First-principles data

* LiH [Fm-3m], on the r2SCAN structure: DD-r2SCANH calculated Eg 5.13 eV